gas-phase ligand-exchange reaction ZrCl4 + Al(C2H5)3 → Zr(C2H5)Cl3 + Al(C2H5)2Cl
functional: r2SCAN-D4//ωB97X-D3(BJ)
remark: not checked against measurements
Δ_rH(298 K): 6.8 kJ mol⁻¹

oxygen vacancy in TiN(001)/m-HfO2(010)/TiN(001) stack (+7.5 O/nm²), 3-fold Hf-coordinated site in m-HfO2, 4.1 Å from the electrode's outermost plane at interface 1, 9.4×10¹³ cm⁻²
functional: HSE06 hybrid DFT
remark: one site in one model; the defect moves or rebonds away from this site; includes another atom's leaving its site; only metastable here
Bader electron transfer from the defect to the electrode: 0.42
shortest Hf-Hf distance across the vacancy: 3.54 Å

Ge–Ge oxidation in Ge(GeH3)2(OH)–GeH3 (Ge cluster model) by CH3CO3H(aq), extra explicit H2O: 3, etchant: 1 mol/L, mechanism: one-step oxidation
functional: ωB97M-V/SMD//B3LYP-D4
remark: this method missed its lab check; B3LYP-D4 and ωB97M-V disagree, so the saddle may be misplaced; probably too high, as this functional overestimates saddles with a long O-O bond; ωB97M-V's barriers for Ge and SiGe are far above those from measured etch rates
free energy of activation ΔG_act (25 °C, max. rise from reactants or any prior minimum): 132.0 kJ mol⁻¹
log10 of the per-bond transition state theory rate in s⁻¹ at 25 °C in 1 M etchant: -10.3
log10 of the bimolecular Eyring rate constant per bond (L mol⁻¹ s⁻¹, 25 °C, dilute limit): -10.3

AlH3F(a) + WOF3(a) → WHOF3(a) + AlH2F(a) on a W(110) surface
functional: rev-vdW-DF2
remark: this method puts whole depositions too far uphill
ΔE_rxn (species adsorbed separately): 0.73 eV

oxygen interstitial (O_i) in amorphous In-Ga oxide with In:Ga = 1:1, at a site where it rests at charge 0 as a peroxide ion, with O bonded to In at 2.19 Å, In at 2.24 Å, Ga at 2.33 Å, and O bonded to Ga at 1.87 Å, In at 2.36 Å, Fermi level at the conduction band minimum, against ½O2
functional: HISS
remark: a learned potential made the glass; not checked against measurements, and a related check on crystals missed; a single hole may be bound too weakly; one site in one model
E_f (q = -1): -0.04 eV

breaking of the Ge-O bond in GeH3-OH with HF2⁻ as the aqueous etching species, with 3 extra explicit water molecules and 1 M etchant, via an associative route
functional: ωB97M-V/SMD//B3LYP-D4
remark: this method missed its lab check
G_rel of the reactant complex (RC) at 25 °C, with the infinitely separated reactants set to zero: 18.8 kJ mol⁻¹
Gibbs free energy of the intermediate (adduct) relative to the separated reactants at 25 °C: 19.8 kJ mol⁻¹
ΔG_PC relative to isolated reactants (T = 25 °C): 7.0 kJ mol⁻¹

gas-phase dissociation GeMe3(SiMe3)⁺ → GeMe3⁺ + SiMe3
functional: ωB97M-V//ωB97X-D3(BJ)
remark: not checked against measurements
dissociation energy D_0: 1.77 eV

surface step Al(CH3)3* + CuI* → Al(CH3)3I* + Cu* on the aluminum-terminated (001) face of θ-CuAl2
functional: r2SCAN+rVV10//rev-vdW-DF2
remark: the same calculation in rev-vdW-DF2 missed its lab check; only an estimate, as no saddle converged; further bonds break past the saddle
activation energy relative to the separately adsorbed reactants: 0.84 eV

Si(100)-(2×1):H surface (one H per dimer atom) after substitution of F for H at 1.7 sites/nm², recoil ejection of F from the surface, PKA: outermost F with 1 F–Si bond to the surface, E_PKA = 6.778 eV, direction: outward normal, cell: 1.18 nm², temperature: 0 K, one trajectory
functional: r2SCAN molecular dynamics
force pulling the F atom back toward the surface at 6.78 fs: 3.82 eV/Å
force pulling the F atom back toward the surface at 14.87 fs: 2.94 eV/Å
force pulling the F atom back toward the surface at 23.87 fs: 2.14 eV/Å
force pulling the F atom back toward the surface at 35.87 fs: 1.15 eV/Å
force pulling the F atom back toward the surface at 49.37 fs: 0.55 eV/Å

half-monolayer (2×1) phase of O in triply coordinated sites on Mo(110), O atom (bonded to Mo, and to 3 Mo of the surface) of intact adsorbed MoO2Cl2, coverage = 0.89/nm2
functional: r2SCAN ΔSCF on r2SCAN+rVV10 geometries
remark: its lab check passed, but had no case like this; partly dissociated, with a bond stretched by over 18%
O 1s core-level binding energy relative to E_F (calibrated against one experimental peak): 530.71 eV

MgO(100), starting from the clean surface, with 2.8 O per nm² each exchanged for 2 Cl, reaction O(surface) + Cl2(g) → 2 Cl(surface) + 1/2 O2(g), 1.41 nm² supercell
functional: RPBE//r2SCAN+rVV10
remark: not checked against measurements; a rebuilt layer, which a real surface needn't reach
mean reaction energy between zero coverage and this coverage: -0.13 eV

hydroxylated α-cristobalite SiO2(101) with 4.9 single silanols per nm², after adsorption of 1.2 HCl per nm², 1.63 nm² supercell
functional: RPBE//r2SCAN+rVV10
change in vacuum level on surface modification, aligned to the potential in the slab interior: 0.29 eV

interstitial O in amorphous InGaZnO4 of low density (5.24 g/cm³), at a site where it rests at charge 0 as a peroxide ion, with O bonded to Ga at 1.93 Å, In at 2.14 Å, and O bonded to In at 2.24 Å, Zn at 2.31 Å, In at 2.31 Å
functional: HSE06 (relaxed in HSE06)
remark: a learned potential made the glass; not checked against measurements, and a related check on crystals missed; one site in one model
effective correlation energy U: -0.53 eV

polar orthorhombic (Pca21) ZrO2 with Ti on 6.25% of the cation sites, (001) thin film, in-plane biaxial strain -2%, one Zr30Ti2O64 quasirandom supercell, homogeneous ferroelectric switching along the Pbcm path in which O²⁻ penetrates the cation planes
functional: GGA-PBEsol
remark: the same calculation in r2SCAN+rVV10 missed its lab check; real films switch at far lower fields
theoretical intrinsic coercivity from the steepest slope of the polarization-reversal path, forward: 14.5 MV/cm
E_c (intrinsic, max. path slope, backward): 14.2 MV/cm

amorphous indium gallium zinc oxide with an atomic ratio of In:Ga:Zn = 2:1:1, O atom (of those within 4 Å) whose 1s level changes most at an O vacancy holding one H (charge +1)
functional: LAK on r2SCAN geometries
remark: such values missed their lab check; a learned potential made the glass; some sites include a lasting rearrangement of the glass
mean absolute nuclear quadrupole coupling constant C_Q of oxygen-17 across 20 sites: 2.89 MHz
smallest absolute ¹⁷O quadrupole coupling constant C_Q among 20 sites: 0.56 MHz
¹⁷O C_Q magnitude (max of 20 sites): 5.73 MHz
1σ variation over 20 sites in the unsigned ¹⁷O NMR quadrupolar coupling C_Q: 1.33 MHz
size of the quadrupole coupling C_Q of ¹⁷O (mean over the 4 sites where it's bonded to 2 In, 1 Ga and 1 Zn): 2.60 MHz
mean absolute nuclear quadrupole coupling constant C_Q of oxygen-17 across the 3 sites bonded to 2 indium and 2 zinc neighbours: 1.39 MHz

interstitial Zn atom in porous organosilicate glass (SiCOH) with two methyls per three Si atoms, q = +1, average of the lowest-energy sites of the cells
functional: r2SCAN meta-GGA
remark: this method missed its lab check; the glass is a bond-switching model
nearest-neighbour distance from Zn: 2.19 Å

pseudomorphic Mo on clean Ti-terminated TiN(111)
functional: r2SCAN+rVV10
lower principal lattice-mismatch strain referenced to the film material's bcc (110) plane (positive in tension): -5.0 %
first principal misfit strain (the higher of the two), film vs own bcc (110), positive for stretching: 16.4 %
ε_∥ relative to fcc (111) at the same atomic volume (+ tensile, − compressive): 6.7 %

indium arsenide, B_i center
functional: r2SCAN+rVV10 with HSE06 band edges
remark: a lower state may be missing; this method missed its lab check
lowest stable charge state: 0.00 e

isolated neutral Cr–As atom pair, pair potential normalized to the Coulomb repulsion of the bare nuclei, lowest electronic state obtained
functional: scalar-relativistic r2SCAN
remark: not checked against measurements
screening function Φ(R = 0.25 Å): 0.185
screening function Φ(R = 0.3 Å): 0.144
screening function Φ(R = 0.35 Å): 0.116
screening function Φ(R = 0.4 Å): 0.0915
screening function Φ(R = 0.45 Å): 0.0713
screening function Φ(R = 0.5 Å): 0.0565

sapphire (alumina), N_O–N_O complex, charge +1, spin 1/2, about C1 symmetry, nucleus: Al with 5 O at 1.84 to 1.99 Å and 1 N at 1.93 Å, 1.93 Å from the atom with the most spin
functional: PBEsol on HSE06 geometries
remark: the isotropic part lacks core polarization
²⁷Al isotropic hyperfine coupling constant: -10.6 MHz
axial hyperfine coupling constant b of ²⁷Al with A∥ = a + 2b: 1.42 MHz

non-crystalline Ga2O3, Ga atom (with a share of the trapped electrons; neighbours O at 1.81, 1.93 and 1.95 Å; nearest metal Ga at 2.42 Å; 1.34 Å from the defect) at an O vacancy (charge 0; the missing O was bonded to 3 Ga; nearest metals Ga at 1.3 Å, Ga at 1.8 Å, Ga at 1.9 Å, Ga at 3.2 Å and Ga at 3.4 Å)
functional: HSE06 on r2SCAN geometries
remark: such values missed their lab check; a learned potential made the glass; includes a lasting rearrangement of the glass
nuclear quadrupole coupling constant C_Q of ⁷¹Ga: -27.5 MHz
asymmetry parameter of the nuclear quadrupole interaction: 0.33

first transition state (TS1) for HF2⁻ attack on Ge(OH)3-OGeH3 (a cluster representing GeO2) leading to Ge–O bond rupture in water, 3 further explicit waters, etchant at 1 mol/L, associative path; at this point: Ge-F forms
functional: ωB97M-V/SMD//B3LYP-D4
WBI(Ge–O_leaving): 0.74
IAO partial charge of the central Ge: 1.74 e
charge of the departing O atom in the intrinsic atomic orbital basis: -0.92 e
Ge-F WBO (bond being formed): 0.17

gas-phase reaction Ge(vinyl)4 → GeH(vinyl)3 + C2H2
functional: transition-state theory on ωB97M-V//PBE0-D3(BJ)
remark: not checked against measurements; a lower saddle may have been missed
log10 of the high-pressure-limit unimolecular rate constant k∞ in s⁻¹ at 200 °C: -27.1
log10 of the high-pressure-limit unimolecular rate constant k∞ in s⁻¹ at 300 °C: -20.0
log10 of the high-pressure-limit unimolecular rate constant k∞ in s⁻¹ at 400 °C: -15.0

N in place of one Ni atom 4.2 Å below the Al/Ni-terminated NiAl(110) surface, N relaxes off the site
functional: rev-vdW-DF2
remark: this method missed its lab check on pure metals
reaction energy for substituting N for Ni, consuming NH3(g) and releasing 3/2 H2(g) and ferromagnetic Ni(s): 2.06 eV